Mg2TeSe (R-3m) / r2SCAN / calculated energy gap: 1.07 eV
EuPb3Se4 (Cmmm) / r2SCAN+rVV10 (remark: the magnetic order is undecided) / site magnetic moment (max.): 6.82 μ_B / μ_0M: 0.35 T / unsigned degree of spin polarisation at E_F: 73 % / ferromagnetic stabilization energy relative to the lowest competing magnetic order: 1 meV per magnetic atom
Fe3Sb4O6F6 (R3m) / r2SCAN+U / density ρ: 5.04 g/cc / E_compound − E_competing phases: 7 meV per atom
InMg3AgS5 (C2/m) / r2SCAN / magnetization M: 0.00 μ_B/atom
MoWSe2I2 (Imm2) / r2SCAN / magnetization M: 0.00 μ_B/atom
NbTaCu6Se8 (F-43m) / HSE06 / calculated energy gap: 2.30 eV
Ru4Al3B2 (P4/mmm) / r2SCAN / bulk elastic modulus: 241 GPa
BiY2O3Br3 (P4/nmm) / r2SCAN+rVV10 / density ρ: 6.10 g/cc / E_compound − E_competing phases: 2 meV per atom / atomisation energy per atom: 5.30 eV/atom
CuSmP2 (I4/mmm) / r2SCAN / ΔE_f: -0.97 eV/atom
CaLi2 (P4/mmm) / r2SCAN / magnetization M: 0.00 μ_B/atom
Na8Se3S (R-3m) / r2SCAN / ΔE_f: -1.26 eV/atom
Co2TeO6 (P312) / r2SCAN+U / V/N: 10.5 Å^3/atom
Mn2Cu5GaAs2 (I4/mmm) / r2SCAN+rVV10 / V/N: 13.6 Å^3/atom
LuRb3Cl6 (Fm-3m) / PBE / magnetization M: 0.00 μ_B/atom
RbRuBrF5 (Amm2) / r2SCAN+rVV10 / ΔE_f: -2.10 eV/atom
Pa2SrO6 (P6_3/mcm) / HSE06 / calculated energy gap: 4.96 eV
Cd5Li4Se4S3 (I-4m2), treated as non-magnetic / r2SCAN / shear modulus G: 19 GPa / Young's modulus (Y): 51 GPa
Au3Y3Sb4 (I-43d), compare: elements / LDA / calculated LDA band gap: 0.62 eV
Al2Co2Si (P-4c2) / r2SCAN / density ρ: 5.36 g/cc / E_compound − E_competing phases: 177 meV per atom / atomisation energy per atom: 4.56 eV/atom / DOS at E_F: 0.27 per eV per atom
TlBa2SbTe4 (C2/m) / HSE06 / calculated lowest direct bandgap: 1.32 eV
RaKSeF (P4/nmm) / HSE06 / V/N: 29.2 Å^3/atom
UNaS2 (R-3m) / PBE / ΔE_f: -1.37 eV/atom
WCa3O6 (P2_1/c), compare: structure / PBE against the same structure / PBE energy relative to the lower-energy structure reported in the trial: 24 meV per atom
CaBaLi2N2 (Pmn2_1) / r2SCAN / magnetization M: 0.00 μ_B/atom